formula & space group & theory & remark & mean electron mass [m_e] \\
\hline
NaCrO$_{2}$ & C2/m & mBJ & doubtful & 1.94 \\